We ran r²SCAN on r²SCAN+rVV10 geometries on the reaction Ti-O + H2O → Ti-OH + H-O of one molecule with one Ti-O bond in a-TiSi2O6 (mean over 3 typical bonds) (remark: the same calculation in r2SCAN+rVV10 missed its lab check on reaction energies; a learned potential made the glass; the search is unsure in glasses with a metal; at some sites the attacked bond doesn't fully break) and found that its E(product) − E(empty glass) − E(free molecule) is 0.17 eV.